DFT results

MEAM (force field) gives tetragonal Co$_{3}$Pd$_{2}$ (space group I4/mmm) (remark: without LO-TO splitting) a top optical phonon of 316 cm-1. LDA gives Se at the P position (site 2 of 2) in orthorhombic B$_{5}$P$_{3}$As$_{2}$ (space group Imm2) (site fraction 1/9) (remark: doubtful: it includes the strain energy of another functional's geometry) a substitution energy of 2.28 eV. GGA-PBEsol gives Hf at the Ti position (site 3 of 3) in monoclinic Ti$_{3}$Co$_{4}$Al$_{5}$ (space group Pm) (site fraction 1/6) a substitution energy of 0.22 eV. MACE-MPA-0 (machine-learned potential) predicts that a (10$\bar{1}$0)-oriented hexagonal RhB surface (thickness t = 8.7 Å) has a surface energy of 2.63 J/m2. GGA-PBEsol predicts that In at the Sn position in vacancy-ordered double perovskite Cs$_{2}$SnI$_{6}$ (site fraction 1/4) has a substitution energy of 0.27 eV. LDA gives tetragonal TiNiSi$_{2}$ (space group P4/mmm) a lattice constant a of 3.749 Å and a lattice constant c of 3.466 Å. GGA-PBEsol predicts that monoclinic Cs$_{2}$LiGaH$_{5}$F (space group Cm) has a static permittivity of 8.8. LDA predicts that the (010) surface of TaFeP (space group Pnma) (3.5 Å film) (remark: doubtful) has a density of states within about 0.2 eV of the Fermi level of 1.033 states/eV per atom.